First-principles data

## LaYNi2O5 in Pm
r2SCAN0 results
alloy formation enthalpy from the P42/m parent compounds La2Ni2O5 and Y2Ni2O5: 14.75 meV atom⁻¹